At the rev-vdW-DF2 level, substitutional O on one Si site 4.4 Å below the Si-terminated C54-TiSi2(111) surface (axes a < b < c, O relaxes off the site) (remark: the clean surface is partly reconstructed) shows a height of O above the clean surface's top atoms of -5.34 Å, a displacement of O from the lattice site of 1.29 Å, a distance from O to the nearest Si of 1.76 Å, a distance from O to the nearest Ti of 1.94 Å, a Bader charge of O of -1.43 e and a largest displacement of a host atom of 0.20 Å.